## gaseous Ti(C5Me5)(OMe)2, name: dimethoxo(pentamethylcyclopentadienyl)titanium
binary-encounter-Bethe (BEB) theory on Hartree-Fock orbitals with an ωB97M-V threshold results
remark: not checked against measurements
electron-impact ionization rate constant (Maxwellian EEDF, Te = 2 eV): 1.3e-15 m³/s
electron-impact ionization rate constant (Maxwellian EEDF, Te = 3 eV): 7.9e-15 m³/s
electron-impact ionization rate constant (Maxwellian EEDF, Te = 5 eV): 4.6e-14 m³/s

## gaseous SnH3(SiMe3), name: trihydrido(trimethylsilyl)tin
binary-encounter-Bethe (BEB) theory on G0W0 levels//ωB97X-D3(BJ) results
remark: not checked against measurements
electron-impact ionization rate constant (Maxwellian EEDF, Te = 2 eV): 5.5e-16 m³/s
electron-impact ionization rate constant (Maxwellian EEDF, Te = 3 eV): 4.5e-15 m³/s
electron-impact ionization rate constant (Maxwellian EEDF, Te = 5 eV): 2.9e-14 m³/s
electron-impact ionization rate constant (Maxwellian EEDF, Te = 10 eV): 1.4e-13 m³/s